Computed values

| Crystal | Symmetry | System | Theory | Remark | Relaxation volume (charge 0) [Å³] | Slope of the formation energy with tensile biaxial strain in the (001) plane (charge 0) [meV/%] | Slope of the formation energy with tensile strain under uniaxial stress along [100] of the tetragonal cell (charge 0) [meV/%] |
|---|---|---|---|---|---|---|---|
| CuAu-I ordered InGaAs2 | P-4m2 | Sn on In's site next to Zn on Ga's site, an ordered alloy, in its lowest form at each charge | DD-r2SCAN | not checked against measurements | 0.2 | -15 | -8 |